formula	symmetry	theory	remark	result
zinc blende ZnS	-	LDA	-	highest zone-centre vibration of the computed cell 334.8 cm⁻¹
HfZr3Si4S4	I4mm	GGA-PBE	-	highest zone-centre vibration of the computed cell 401.3 cm⁻¹; energy of mixing from ZrSiS and HfSiS in the P4/nmm structure -0.040 meV/atom
Zn3CdS4	P-43m	GGA-PBEsol	-	highest zone-centre vibration of the computed cell 321.1 cm⁻¹
K2AgInBr6	Fm-3m	GGA-PBEsol	-	highest zone-centre vibration of the computed cell 180.5 cm⁻¹
LiNO3	R-3c	GGA-PBEsol	-	highest zone-centre vibration of the computed cell 1409 cm⁻¹
chalcopyrite ZnSnP2	I-42d	r²SCAN	-	highest zone-centre vibration of the computed cell 355.7 cm⁻¹
Ca12Si3GeO4	Pmm2	SevenNet-0+D3(BJ) (machine-learned potential)	-	highest zone-centre vibration of the computed cell 365.5 cm⁻¹; energy of mixing from Ca3SiO and Ca3GeO in the Imma structure -1.145 meV/atom
Fe4HfMnO8	F-43m	MACE-MPA-0 (machine-learned potential)	not the ground state	highest zone-centre vibration of the computed cell 684.7 cm⁻¹
Sr2TeS	P4/mmm	GGA-PBEsol	-	highest zone-centre vibration of the computed cell 170.5 cm⁻¹; energy of mixing from SrTe and SrS in the Fm-3m structure 101.3 meV/atom
Cs3Cu2AuZr3N6	C222	MACE-MPA-0 (machine-learned potential)	-	highest zone-centre vibration of the computed cell 549.6 cm⁻¹
SrPbZrTiO6	Pm	GGA-PBE	-	highest zone-centre vibration of the computed cell 716.3 cm⁻¹
SrPbHfTiO6	I-4	GGA-PBE	-	highest zone-centre vibration of the computed cell 784.6 cm⁻¹
Mg2AlInP2O10	P21	GGA-PBEsol	-	highest zone-centre vibration of the computed cell 1114 cm⁻¹
TiSiN2S	Cm	GGA-PBE	-	highest zone-centre vibration of the computed cell 920.1 cm⁻¹; hole mass (harmonic mean over directions) 1.191 m_e
AlSiGeTaO8	I-4m2	SevenNet-0 (machine-learned potential)	-	highest zone-centre vibration of the computed cell 1011 cm⁻¹
K2ICl	P4/mmm	GGA-PBEsol	-	highest zone-centre vibration of the computed cell 149.1 cm⁻¹; energy of mixing from KI and KCl in the Fm-3m structure 51.17 meV/atom
SrPbRuFeO6	F-43m	MACE-MPA-0 (machine-learned potential)	-	highest zone-centre vibration of the computed cell 696.0 cm⁻¹
Au2P3TeI2	Pm	PET-OMat-S (machine-learned potential)	-	highest zone-centre vibration of the computed cell 417.1 cm⁻¹
AlIn2Ga3Sb6	P31m	r²SCAN	-	highest zone-centre vibration of the computed cell 311.0 cm⁻¹
Li2ZnCdP2	P-4m2	GGA-PBE	-	highest zone-centre vibration of the computed cell 367.1 cm⁻¹; energy of mixing from LiZnP and LiCdP in the F-43m structure 10.16 meV/atom
Li4GeS3O	Cmc21	SevenNet-0+D3(BJ) (machine-learned potential)	-	highest zone-centre vibration of the computed cell 617.9 cm⁻¹
La2ScAlO6	Cm	GGA-PBEsol	-	highest zone-centre vibration of the computed cell 639.6 cm⁻¹; energy of mixing from LaScO3 and LaAlO3 in the C2/m structure 17.32 meV/atom; hole mass (harmonic mean over directions) 2.338 m_e; shear modulus (Hill average) 49.37 GPa; Young's modulus (Hill average) 130.6 GPa; Poisson's ratio (Hill average) 0.323
BeCd2Te3	Imm2	r²SCAN	-	highest zone-centre vibration of the computed cell 440.1 cm⁻¹
SrSn3	Pm-3m	MACE-MPA-0 (machine-learned potential)	-	highest zone-centre vibration of the computed cell 126.2 cm⁻¹